| crystal | symmetry | system | method | net moment [μB/atom] |
|---|---|---|---|---|
| GdTlSe2 (gadolinium thallium selenide) | R-3m, no. 166 | (11-20) surface plane, 4.1-Å-thick slab | HSE06 | 1.75 |